Simulation summary

compound	space group	functional	result
monoclinic C4H8N2NiO6	P21/c, no. 14	r2SCAN+U+rVV10	hole density of states mass 13 m_e; effective density of valence states at 300 K 1.2e+21 per cm³; distance to the next valence band of its spin 0.21 eV
monoclinic Hg3HfS2Cl6	P21/c, no. 14	r2SCAN+rVV10	hole density of states mass 4.6 m_e; effective density of valence states at 300 K 2.5e+20 per cm³; distance to the next valence band 0.00 eV
monoclinic RbLiPbSe2	C2/m, no. 12	r2SCAN+rVV10	hole density of states mass 4.3 m_e; effective density of valence states at 300 K 2.2e+20 per cm³; distance to the next valence band 0.17 eV
CdF2·H2O	Cmc21	r2SCAN+rVV10	hole density of states mass 6.0 m_e; effective density of valence states at 300 K 3.7e+20 per cm³; distance to the next valence band 0.31 eV
monoclinic Sb2S3	P21/c, no. 14	r2SCAN+rVV10	hole density of states mass 2.1 m_e; effective density of valence states at 300 K 7.5e+19 per cm³; distance to the next valence band 0.11 eV
monoclinic C5H7N2O3PZn	P21/c, no. 14	r2SCAN+rVV10	hole density of states mass 4.6 m_e; effective density of valence states at 300 K 2.5e+20 per cm³; distance to the next valence band 0.00 eV
USb2S6	C2/m	r2SCAN+rVV10	hole density of states mass 9.0 m_e; effective density of valence states at 300 K 6.7e+20 per cm³; distance to the next valence band 0.10 eV
orthorhombic Pr(HPO3)(H2PO2)·2H2O	P212121, no. 19	r2SCAN+rVV10	hole density of states mass 5.8 m_e; effective density of valence states at 300 K 3.5e+20 per cm³; distance to the next valence band 0.00 eV
ZrSnSeS3	Pmn21	r2SCAN+rVV10	hole density of states mass 2.7 m_e; effective density of valence states at 300 K 1.1e+20 per cm³; distance to the next valence band 0.04 eV
orthorhombic GaSbS3	Pnma, no. 62	r2SCAN+rVV10	hole density of states mass 5.3 m_e; effective density of valence states at 300 K 3.1e+20 per cm³; distance to the next valence band 0.00 eV
orthorhombic HfNAt	Pmmn, no. 59	r2SCAN+rVV10	hole density of states mass 0.69 m_e; effective density of valence states at 300 K 1.4e+19 per cm³; distance to the next valence band 0.33 eV
Cu2TiSe3	P21/m	r2SCAN+rVV10	hole density of states mass 3.0 m_e; effective density of valence states at 300 K 1.3e+20 per cm³; distance to the next valence band 0.20 eV
monoclinic LaSbS2Br2	P21/c, no. 14	r2SCAN+rVV10	hole density of states mass 4.1 m_e; effective density of valence states at 300 K 2.1e+20 per cm³; distance to the next valence band 0.00 eV
TlTaOBr2Cl2	C2	r2SCAN+rVV10	hole density of states mass 1.4 m_e; effective density of valence states at 300 K 4.4e+19 per cm³; distance to the next valence band 0.24 eV
orthorhombic ZrSe3	Cmcm, no. 63	r2SCAN+rVV10	hole density of states mass 1.3 m_e; effective density of valence states at 300 K 3.9e+19 per cm³; distance to the next valence band 0.00 eV
orthorhombic Ba(H2S)(SH)2	Pmc21, no. 26	r2SCAN+rVV10	hole density of states mass 6.2 m_e; effective density of valence states at 300 K 3.9e+20 per cm³; distance to the next valence band 0.00 eV
monoclinic TbBrCl2	C2/m, no. 12	r2SCAN+rVV10	hole density of states mass 1.9 m_e; effective density of valence states at 300 K 6.6e+19 per cm³; distance to the next valence band 0.09 eV
monoclinic CdSn2O2BrCl	Cm, no. 8	r2SCAN+rVV10	hole density of states mass 2.9 m_e; effective density of valence states at 300 K 1.2e+20 per cm³; distance to the next valence band 0.69 eV
orthorhombic C2H5Li2NO6S	Pna21, no. 33	r2SCAN+rVV10	hole density of states mass 13 m_e; effective density of valence states at 300 K 1.2e+21 per cm³; distance to the next valence band 0.00 eV
MnPuCl6	C2/m	r2SCAN+U+rVV10	hole density of states mass 6.6 m_e; effective density of valence states at 300 K 4.2e+20 per cm³; distance to the next valence band of its spin 0.01 eV
orthorhombic CuP2Se	Pbca, no. 61	r2SCAN+rVV10	hole density of states mass 1.4 m_e; effective density of valence states at 300 K 4e+19 per cm³; distance to the next valence band 0.00 eV
In2S3	C2/m	r2SCAN+rVV10	hole density of states mass 3.2 m_e; effective density of valence states at 300 K 1.5e+20 per cm³; distance to the next valence band 0.51 eV
orthorhombic Lu2S2BrCl	Pmm2, no. 25	r2SCAN+rVV10	hole density of states mass 2.0 m_e; effective density of valence states at 300 K 7e+19 per cm³; distance to the next valence band 0.00 eV
orthorhombic LiMgGa2Br5	Cmc21, no. 36	r2SCAN+rVV10	hole density of states mass 1.0 m_e; effective density of valence states at 300 K 2.5e+19 per cm³; distance to the next valence band 0.23 eV
monoclinic PbSbS2Cl	P21/m, no. 11	r2SCAN+rVV10	hole density of states mass 3.2 m_e; effective density of valence states at 300 K 1.4e+20 per cm³; distance to the next valence band 0.09 eV
AuInTe2	P-1	r2SCAN+rVV10	hole density of states mass 1.5 m_e; effective density of valence states at 300 K 4.6e+19 per cm³; distance to the next valence band 0.19 eV
monoclinic Bi3AsS6	P21/m, no. 11	r2SCAN+rVV10	hole density of states mass 3.6 m_e; effective density of valence states at 300 K 1.7e+20 per cm³; distance to the next valence band 0.07 eV
triclinic C28H22Cd3O20P4	P-1, no. 2	r2SCAN+rVV10	hole density of states mass 6.0 m_e; effective density of valence states at 300 K 3.7e+20 per cm³; distance to the next valence band 0.00 eV
InTe	C2/m	r2SCAN+rVV10	hole density of states mass 0.59 m_e; effective density of valence states at 300 K 1.1e+19 per cm³; distance to the next valence band 0.73 eV
NiAu2F8	C2	r2SCAN+U+rVV10	hole density of states mass 14 m_e; effective density of valence states at 300 K 1.3e+21 per cm³; distance to the next valence band of its spin 0.00 eV
orthorhombic ZrGeTeSe3	Cmc21, no. 36	r2SCAN+rVV10	hole density of states mass 0.69 m_e; effective density of valence states at 300 K 1.4e+19 per cm³; distance to the next valence band 0.48 eV
C2H3BF4LiN	P21/c	r2SCAN+rVV10	hole density of states mass 18 m_e; effective density of valence states at 300 K 1.9e+21 per cm³; distance to the next valence band 0.00 eV